crystal; symmetry; method; remark; TiAuZn2–TiAgZn2 mixing energy (P4/mmm endmembers as reference) [meV atom⁻¹]
tetragonal AgAu3Ti4Zn8; I4/mmm; DFT (r2SCAN); doubtful: it includes the strain energy of another functional's geometry; 5.319
Ti2AgAuZn4; P4/mmm; DFT (PBEsol); doubtful: the cell and its end members may not have kept one structure; 4.639